When Al2O3 [P2/m] is calculated with HSE06 hybrid DFT, the calculated least direct gap is 6.30 eV. When Al2O3 (α (corundum), R-3c) is measured, the band gap is 9.0 eV (approximate value).
We ran r2SCAN+rVV10 on HgGeMoBr6 [P-1] and found that its calculated least direct gap is 1.57 eV.